compound; symmetry; theory; result; experiment
Ba4Zn; I4/m; r2SCAN meta-GGA; "crystallographic density Dx 4.003 g/cm3; ⟨dNN⟩ 3.504 Å; a-axis length 11.00 Å; c 4.213 Å; avg. NN distance at the Ba site (2 neighbors) 3.504 Å"; -
TaNb2S6H3; Cm; r²SCAN+D3(BJ); "crystallographic density Dx 5.191 g/cm3; ⟨dNN⟩ 2.214 Å; a-axis length 5.756 Å; lattice constant b 9.969 Å; c 6.555 Å; conventional unit cell angle β 107.0 °"; -
Hf4N4SO; Cmmm; r2SCAN meta-GGA; "crystallographic density Dx 7.311 g/cm3; ⟨dNN⟩ 2.104 Å; a-axis length 5.640 Å; lattice constant b 11.69 Å; c 5.635 Å; average nearest-neighbor distance around O (CN = 2) 2.018 Å"; -
SiO2; C2/m; r2SCAN meta-GGA; "crystallographic density Dx 4.080 g/cm3; ⟨dNN⟩ 1.767 Å; a-axis length 12.87 Å; lattice constant b 2.670 Å; c 4.275 Å; conventional unit cell angle β 92.49 °"; SiO2 (amorphous, fused quartz fiber): density 2.2 g/cm³
Mg3Cd2Se5; I-4m2; HSE06 hybrid DFT; "crystallographic density Dx 4.197 g/cm3; ⟨dNN⟩ 2.603 Å; a-axis length 4.270 Å; c 30.06 Å; avg. NN distance at the Cd site (4 neighbors) 2.653 Å"; -
BiSb3Se6; Cm; rVV10; "crystallographic density Dx 5.930 g/cm3; ⟨dNN⟩ 2.863 Å; a-axis length 21.05 Å; lattice constant b 4.134 Å; c 7.174 Å; conventional unit cell angle β 109.9 °"; -
CaPd3ZnAl; P2/m; r2SCAN meta-GGA; "crystallographic density Dx 7.137 g/cm3; ⟨dNN⟩ 2.641 Å; a-axis length 5.275 Å; lattice constant b 4.258 Å; c 5.302 Å; conventional unit cell angle β 118.0 °"; -
Ti2Ru3IrAl2; I-4m2; r2SCAN meta-GGA; "crystallographic density Dx 9.658 g/cm3; ⟨dNN⟩ 2.613 Å; a-axis length 4.273 Å; c 12.15 Å; avg. NN distance at the Ir site (8 neighbors) 2.631 Å"; -